V₂ZnMgO₆ in Cm; r²SCAN+U; Zn NQCC (absolute value): 28.1 MHz; highest nuclear quadrupole resonance frequency of zinc: 8.03 MHz
CuPt₆Nb in P4/mmm; DFT-r2SCAN; Cu NQCC (absolute value): 10.8 MHz; highest nuclear quadrupole resonance frequency of copper: 5.41 MHz
Cr₂CsCl₆ in P3̄1m; r²SCAN+U+rVV10; Cr NQCC (absolute value): 19.5 MHz; highest nuclear quadrupole resonance frequency of chromium: 9.77 MHz; Vzz(Cl): 11.6 ×10²¹ V/m²; EFG asymmetry parameter η at the Cl site: 0.62; Cl NQCC (absolute value): 22.8 MHz; highest nuclear quadrupole resonance frequency of chlorine: 12.1 MHz
GeOSe in I2₁2₁2₁; DFT-r2SCAN; O NQCC (absolute value): 7.70 MHz; highest nuclear quadrupole resonance frequency of oxygen: 2.22 MHz; Vzz(Se): -44.6 ×10²¹ V/m²; EFG asymmetry parameter η at the Se site: 0.47
NiK₃O₂ in P4₁2₁2; DFT-r2SCAN; O NQCC (absolute value): 2.56 MHz; highest nuclear quadrupole resonance frequency of oxygen: 0.759 MHz
Mo₂ZrScC₃ in Cm; DFT-r2SCAN; Zr NQCC (absolute value): 31.4 MHz; highest nuclear quadrupole resonance frequency of zirconium: 8.54 MHz
SnIn₂AuBa in I4mm; DFT-r2SCAN; In NQCC (absolute value): 179 MHz; highest nuclear quadrupole resonance frequency of indium: 29.0 MHz; Vzz(Sn): -2.74 ×10²¹ V/m²; EFG asymmetry parameter η at the Sn site: 0.00
Ga₂Ni₄Sc in Fmmm; DFT-r2SCAN; Ga NQCC (absolute value): 27.2 MHz; highest nuclear quadrupole resonance frequency of gallium: 14.5 MHz
Pd₃GeBi₂ in Cmc2₁; DFT-r2SCAN; Bi NQCC (absolute value): 393 MHz; highest nuclear quadrupole resonance frequency of bismuth: 63.1 MHz
NiCuSb2 in P-3m1; DFT-r2SCAN; Cu NQCC (absolute value): 20.0 MHz; highest nuclear quadrupole resonance frequency of copper: 10.0 MHz; Vzz(Sb): 6.95 ×10²¹ V/m²; EFG asymmetry parameter η at the Sb site: 0.00; Sb NQCC (absolute value): 91.2 MHz; highest nuclear quadrupole resonance frequency of antimony: 27.4 MHz
GaZnY in Imm2; DFT-r2SCAN; Ga NQCC (absolute value): 29.7 MHz; highest nuclear quadrupole resonance frequency of gallium: 14.8 MHz
Y₂GeTaN₅ in Cmc2₁; DFT-r2SCAN; Ta NQCC (absolute value): 678 MHz; highest nuclear quadrupole resonance frequency of tantalum: 132 MHz
PaLa₂K₂Se₆ in C2/m; r²SCAN+rVV10; La NQCC (absolute value): 27.7 MHz; highest nuclear quadrupole resonance frequency of lanthanum: 5.93 MHz
C₈H₆O₂N₂S₄ in P1̄; r²SCAN+rVV10; N NQCC (absolute value): 2.97 MHz; highest nuclear quadrupole resonance frequency of nitrogen: 2.32 MHz
Mg2Cu3Si in P63/mmc; DFT-r2SCAN; Cu NQCC (absolute value): 18.7 MHz; highest nuclear quadrupole resonance frequency of copper: 9.41 MHz; Vzz(Si): -2.00 ×10²¹ V/m²; EFG asymmetry parameter η at the Si site: 0.00
La2Ni3PdSb4 in P-4m2; DFT-r2SCAN; Pd NQCC (absolute value): 9.92 MHz; highest nuclear quadrupole resonance frequency of palladium: 2.98 MHz
Tl₆SI₂Cl₂ in C2/m; r²SCAN+rVV10; I NQCC (absolute value): 132 MHz; highest nuclear quadrupole resonance frequency of iodine: 35.6 MHz; Vzz(Cl): -2.50 ×10²¹ V/m²; EFG asymmetry parameter η at the Cl site: 0.26; Cl NQCC (absolute value): 4.95 MHz; highest nuclear quadrupole resonance frequency of chlorine: 2.50 MHz
GaZn₂Au₂Ca in P3̄m1; DFT-r2SCAN; Zn NQCC (absolute value): 18.4 MHz; highest nuclear quadrupole resonance frequency of zinc: 5.53 MHz; Vzz(Ga): 0.30 ×10²¹ V/m²; EFG asymmetry parameter η at the Ga site: 0.00; Ga NQCC (absolute value): 1.23 MHz; highest nuclear quadrupole resonance frequency of gallium: 0.615 MHz
ScSbO4 in I41md; DFT-r2SCAN; Sb NQCC (absolute value): 145 MHz; highest nuclear quadrupole resonance frequency of antimony: 42.9 MHz
BaNb₂O₁₁P₂ in R3̄m; DFT-r2SCAN; Nb NQCC (absolute value): 22.0 MHz; highest nuclear quadrupole resonance frequency of niobium: 3.67 MHz; Vzz(P): -3.60 ×10²¹ V/m²; EFG asymmetry parameter η at the P site: 0.00
In₃Pt₂Zr₃ in P6̄2m; DFT-r2SCAN; In NQCC (absolute value): 159 MHz; highest nuclear quadrupole resonance frequency of indium: 26.2 MHz
La₄SbAsS₂ in P2/m; r²SCAN+rVV10; As NQCC (absolute value): 9.00 MHz; highest nuclear quadrupole resonance frequency of arsenic: 4.51 MHz
ZrGa₂I₆ in R3̄; r²SCAN+rVV10; Zr NQCC (absolute value): 1.54 MHz; highest nuclear quadrupole resonance frequency of zirconium: 0.461 MHz; Vzz(I): 9.43 ×10²¹ V/m²; EFG asymmetry parameter η at the I site: 0.13; I NQCC (absolute value): 157 MHz; highest nuclear quadrupole resonance frequency of iodine: 46.9 MHz
Ga₂Rh₂Y in I4/mmm; DFT-r2SCAN; Ga NQCC (absolute value): 7.85 MHz; highest nuclear quadrupole resonance frequency of gallium: 3.93 MHz
PbTaSbO6 in P-31c; DFT-r2SCAN; O NQCC (absolute value): 3.74 MHz; highest nuclear quadrupole resonance frequency of oxygen: 1.07 MHz
Bi2MgRuO6 in P21/c; DFT-r2SCAN; Mg NQCC (absolute value): 4.75 MHz; highest nuclear quadrupole resonance frequency of magnesium: 1.35 MHz; Vzz(Ru): 8.50 ×10²¹ V/m²; EFG asymmetry parameter η at the Ru site: 0.25; Ru NQCC (absolute value): 94.6 MHz; highest nuclear quadrupole resonance frequency of ruthenium: 28.0 MHz
IrEuSr₃O₆ in R3̄c; DFT-r2SCAN; O NQCC (absolute value): 5.44 MHz; highest nuclear quadrupole resonance frequency of oxygen: 1.62 MHz
C₁₆H₁₄I₂N₂ in P2₁/c; r²SCAN+rVV10; I NQCC (absolute value): 1845 MHz; highest nuclear quadrupole resonance frequency of iodine: 552 MHz
BaLaPd2In4 in Amm2; DFT-r2SCAN; La NQCC (absolute value): 62.6 MHz; highest nuclear quadrupole resonance frequency of lanthanum: 13.2 MHz
LiBaAuSe2 in Cmme; r²SCAN+rVV10; Ba NQCC (absolute value): 8.19 MHz; highest nuclear quadrupole resonance frequency of barium: 4.35 MHz; Vzz(Se): 19.0 ×10²¹ V/m²; EFG asymmetry parameter η at the Se site: 0.16
Cu₂RuZr₃ in P4/mmm; DFT-r2SCAN; Cu NQCC (absolute value): 5.75 MHz; highest nuclear quadrupole resonance frequency of copper: 2.88 MHz
InNb₂Ta₂ in C2/m; DFT-r2SCAN; Nb NQCC (absolute value): 42.9 MHz; highest nuclear quadrupole resonance frequency of niobium: 7.10 MHz; Vzz(In): 10.6 ×10²¹ V/m²; EFG asymmetry parameter η at the In site: 0.56; In NQCC (absolute value): 197 MHz; highest nuclear quadrupole resonance frequency of indium: 32.0 MHz